Calculated properties

Lu on Hf's site next to Ti on Hf's site in monoclinic HfO2 (P21/c) (charge +2, spin 3/2, about C1 symmetry, nucleus: Lu with 7 O at 2.14 to 2.29 Å, part of the defect, 3.89 Å from the atom with the most spin) was studied in DFT-HSE06, where its net spin on the atom (in its Voronoi cell) equals -0.005 electrons, its net s spin on the atom (in its PAW sphere) equals -0.001 electrons, its net p spin on the atom (in its PAW sphere) equals -0.002 electrons, its net d spin on the atom (in its PAW sphere) equals -0.009 electrons and its net f spin on the atom (in its PAW sphere) equals 0.004 electrons.